Simulation summary

* MnBr₂⁺ formation from gas-phase MnBr₃ (e⁻ + MnBr₃ → MnBr₂⁺ + Br + 2e⁻): PBE0-D3(BJ)//ωB97X-D3(BJ) (remark: not checked against measurements) 0 K thermochemical threshold energy 11.40 eV
* Cu [Fm3̄m, no. 225], freestanding 0.18-nm-thick (100)-oriented thin film, 1 ML, T = 300 K, I ∥ [011]: PBEsol on rescaled r2SCAN geometries (remark: not checked against measurements) ballistic conductance per unit width for a Fermi level shift of -0.2 eV 3.24 G₀/nm, ballistic conductance per unit width for a Fermi level shift of -0.1 eV 3.19 G₀/nm, ballistic conductance per unit width for a Fermi level shift of +0.1 eV 3.27 G₀/nm, ballistic conductance per unit width for a Fermi level shift of +0.2 eV 3.31 G₀/nm
* an isolated pair of neutral Cd and Hg atoms, lowest electronic state found, the interaction energy over the bare nuclei's repulsion: scalar-relativistic r2SCAN (remark: not checked against measurements) screening function at an interatomic distance of 1.5 Å 0.00111, screening function at an interatomic distance of 1.6 Å 0.000782, screening function at an interatomic distance of 1.8 Å 0.000382, screening function at an interatomic distance of 2 Å 0.000182, screening function at an interatomic distance of 2.2 Å 8.42e-05, screening function at an interatomic distance of 2.4 Å 3.61e-05
* gaseous Fe2(CO)6(S2), from the crystal with space group P-1, 2 formula units per primitive cell: rev-vdW-DF2 dipole moment 2.14 D, lowest normal-mode frequency (harmonic) 23 cm-1, Fe-C bond length (avg.) 1.769 Å, Fe-S bond length (avg.) 2.238 Å, mean bridged Fe-Fe distance 2.549 Å
* 4H-SiC [P6₃mc, no. 186], complex of a silicon vacancy and carbon-site fluorine, Si_h–C_k site pair, total magnetization 1 μ_B (q = +2) and 2 μ_B (q = +1): r2SCAN (remark: may be a broken-symmetry spin state) ΔQ in the one-dimensional configuration coordinate diagram (+2/+1) 0.68 amu^½ Å, largest atomic displacement between the +2 and +1 charge states 0.07 Å
* β-Si₃N₄(0001) functionalized with NH₂ at 6.0/nm² and NH at 6.0/nm², band of the antisymmetric N-H stretch of weakly hydrogen-bonded NH2 bonded to Si (one mode per cell) at the reacting site after the step N-H* + SiH3(NiPr2) → N-SiH3* + HNiPr2, supercell cross-section 1.5 nm²: r2SCAN+rVV10 (remark: the product may have lower forms) average bond length for the stretching mode 1.011 Å, longitudinal interatomic force constant (Cartesian IFC) of the bond 41.9 eV/Å², H-bond length d(H···N) 2.26 Å
* zinc-blende InP [F4̄3m, no. 216], indium-site arsenic, lowest-energy configuration for each charge state: HSE06 ΔE_form at ε_vol = -1.5% (hydrostatic), q = +2, E_F at VBM -33 meV, ΔE_form at ε_vol = +1.5% (hydrostatic), q = +2, E_F at VBM 30 meV, E_form(ε_biax = -2%) − E_form(ε_biax = 0), (001) plane, q = +2, E_F = E_V 103 meV, E_form(ε_biax = +2%) − E_form(ε_biax = 0), (001) plane, q = +2, E_F = E_V 286 meV, formation energy relative to the unstrained crystal at -1% strain under [110] uniaxial stress, charge +2, Fermi energy at the valence band edge 92 meV, formation energy relative to the unstrained crystal at +1% strain under [110] uniaxial stress, charge +2, Fermi energy at the valence band edge 73 meV
* reaction Ni(CO)4* → Ni(CO)3* + CO* on Al/Ni-terminated NiAl(110) precovered with 2.1 C2H5 per nm², cell cross-section 0.94 nm^2: optB88-vdW//rev-vdW-DF2 (remark: the same calculation in rev-vdW-DF2 missed its lab check on clean surfaces' barriers; an adsorbed state may be short-lived; no saddle was found on the path) forward barrier on the proposed reaction coordinate, measured from the adsorbed reactant 0.09 eV
* 2×1-reconstructed Si(100) slab with both atoms of every dimer singly Cl-terminated, C atom (in C2HF3O2; bonded to 2 O and C, and to Si of the surface) of reacted CF3COOH (inserted into a surface Si-Si bond), coverage 0.85 × 10¹⁴ cm⁻²: r2SCAN+rVV10 (remark: other products may be lower) C-O bond length (min) 1.39 Å, largest bonded C–O distance 1.42 Å, bonded C–C distance 1.53 Å, d(C–Si_surf) 1.93 Å, height relative to the topmost heavy atom of the surface before adsorption -0.5 Å
* hydroxylated α-Al2O3(0001), with 15.3 bridging OH per nm², band of the O-H stretch of OH bonded to two Al (the lower in wavenumber of 2 such; one mode per cell) at the reacting site before the step O-H* + SiMe3(NMe2) → O-SiMe3* + HNMe2, 1.4 nm² cell: r2SCAN+rVV10 average bond length for the stretching mode 0.961 Å, longitudinal interatomic force constant (Cartesian IFC) of the bond 49.2 eV/Å²
* baddeleyite (ZrO₂), oxygen-site nitrogen, at the 4e position, surrounded by 3 zirconium and 1 oxygen atoms averaging 2.21 Å away: HSE06 shortest N–O bond length, q = +5 1.25 Å, off-center distance of the N dopant, charge state +5 1.19 Å, shortest N–O bond length, q = +4 1.32 Å, off-center distance of the N dopant, charge state +4 1.06 Å, shortest N–O bond length, q = +3 1.43 Å, off-center distance of the N dopant, charge state +3 0.90 Å
* loss of one H atom from adsorbed (CH₃)₃CNH to the surface, forming (CH₃)₃CN* and H*, on Si-terminated WSi₂(112) in the tetragonal phase: harmonic transition-state theory on RPBE//rev-vdW-DF2 log10 of the forward rate constant in s⁻¹ at 200 °C -6.6, log10 of the forward rate constant in s⁻¹ at 300 °C -3.3, log10 of the forward rate constant in s⁻¹ at 400 °C -1.0, log₁₀(k_−1/s⁻¹), reverse step, per site with θ = 1 for each reacting adsorbate, T = 300 °C 0.1
* Al in place of one Si atom 4.5 Å below the Si-terminated hexagonal MoSi2(10-11) surface: RPBE on rescaled rev-vdW-DF2 geometries (remark: the same calculation in rev-vdW-DF2 missed its lab check on pure metals) substitution energy of Al for Si relative to bulk Al and bulk Si 0.09 eV
* SiH₃OC(CH₃)(CHC(CH₃)(O)) adsorbed on the Ir(111) surface: detailed balance with unit sticking on optB88-vdW//rev-vdW-DF2 (remark: the same calculation in rev-vdW-DF2 missed its lab check on binding energies; a lower, chelated state may have been missed) base-10 logarithm of the desorption rate constant in s⁻¹ at 200 °C 2.5, base-10 logarithm of the desorption rate constant in s⁻¹ at 300 °C 5.3, base-10 logarithm of the desorption rate constant in s⁻¹ at 400 °C 7.2
* wurtzite GaN [P6₃mc, no. 186], complex of a nitrogen vacancy and nitrogen-site phosphorus, lowest-energy configuration for each charge state: HSE06 (remark: not checked against measurements) ΔE_form at ε_vol = -1.5% (hydrostatic), q = +1, E_F at VBM 245 meV, ΔE_form at ε_vol = +1.5% (hydrostatic), q = +1, E_F at VBM -251 meV, E_form(ε_biax = -2%) − E_form(ε_biax = 0), (001) plane, q = +1, E_F = E_V 434 meV, E_form(ε_biax = +2%) − E_form(ε_biax = 0), (001) plane, q = +1, E_F = E_V -367 meV, strain-induced shift in formation energy for the lowest-energy defect orientation, uniaxial stress along [100], -1% strain, q = +1, E_F = E_VBM 80 meV, strain-induced shift in formation energy for the lowest-energy defect orientation, uniaxial stress along [100], +1% strain, q = +1, E_F = E_VBM -78 meV
* an O vacancy near the interface of amorphous Al2O3 on amorphous InGaZnO4, 0.2 Å into the amorphous InGaZnO4 from interface 1: HISS (remark: one site in one model; shallow levels aren't counted; a lower structure may be missing) equilibrium trap charge state with E_F at E_v of a-InGaZnO₄ 2 e, stable charge state at the CBM of amorphous InGaZnO₄ 0.00 e
* diamond-cubic Ge [Fd3̄m, no. 227], substitutional molybdenum, overall spin moment 2 μB when the defect charge is 0, 1 μB when it is -1: DD-r2SCAN + one-dimensional multiphonon theory with HSE06 coupling (remark: the spin is unsure; one charge would lose its carrier to a band; other routes probably dominate; such values missed their lab check badly, and real capture can be far faster) direct nonradiative multiphonon electron capture cross section at room temperature, initial charge state 0 3.1e-20 cm²
* the reaction Al(C2H5)3* → Al(C2H5)2* + C2H5* on Al-terminated θ-CuAl2(001) precovered with 6.2 C2H5 per nm², 1.46 nm² cell: optB88-vdW//rev-vdW-DF2 (remark: the same calculation in rev-vdW-DF2 missed its lab check on clean surfaces' barriers; the surface itself rearranges; the layer rearranges into a higher form than its reference, and a lower one may exist; it binds differently on the clean surface) TS energy shift, covered minus clean surface, gas-referenced 2.67 eV
* BN [F4̄3m, no. 216], 1/2[11̄0](111) slip, shuffle set, normal strain of −3% (negative = compressive), energies as enthalpies at that constant normal stress: LDA on r2SCAN geometries (remark: not checked against measurements) unstable stacking energy, atoms relaxed only perpendicular to the fault plane 8090 mJ/m²
* gas-phase dissociative ionization e⁻ + MgCl(OiPr) → Mg(OiPr) + Cl⁺ + 2 e⁻: ωB97M-V//ωB97X-D3(BJ) (remark: not checked against measurements) 0 K thermochemical threshold energy 17.85 eV
* interstitial H near the a-SiO₂/a-InGaZnO₄ interface, z = 1.9 Å into a-InGaZnO₄ (z = 0 at interface 2), nearest bonded atoms 1 O at q = +1 and 1 Zn at q = -1: TASK (remark: one site in one model; a metastable level in HSE06; the glass itself may hold the carrier; the H stays a proton, with its electrons on the stack's own atoms; the same calculation in HSE06 missed its lab check) defect level (0/-1) above E_V of a-InGaZnO₄ 1.56 eV
* the aqueous half-reaction [MoOF3(OH)(H2O)] + H⁺ + e⁻ ⇌ [MoOF3(H2O)2]: LC-ωPBE-D3(BJ)/SMD//B3LYP-D4 with no outer waters (remark: the same calculation in ωB97M-V/SMD missed its lab check; the method's mean absolute error on like measurements is 0.44 V) standard reduction potential vs. SHE 0.89 V
* (001)Si/SiO₂ structure, O atom (bonded to 2 Si at 1.64 to 1.66 Å with an angle of 134°; 2.7 Å from the defect's centre; 3.1 Å into the amorphous SiO2 from the interface) at an O vacancy (charge 0; 5.3 Å into the amorphous SiO2 from the interface) in a stack: r2SCAN ΔSCF on HSE06 geometries (remark: atoms' shifts narrowly missed their lab check; one small model of the interface) O 1s chemical shift relative to the same atom in the absence of the defect -0.33 eV
* reactant complex of the gas-phase ligand exchange MoH2Cp2 + AlCl3 → MoH2CpCl + AlCpCl2, multiplicity = 1: ωB97M-V//ωB97X-D3(BJ) (remark: not checked against measurements) ΔH_298 with respect to the isolated reactants -145.0 kJ/mol